Calculated properties

orthorhombic AlB2GaP4 in #38
functional: DFT-PBEsol
remark: without LO-TO splitting
top zone-centre optical mode: 671 cm^-1

tetragonal RuTa2W2 in #139
functional: DFT-HSE06
remark: without LO-TO splitting
top zone-centre optical mode: 220 cm^-1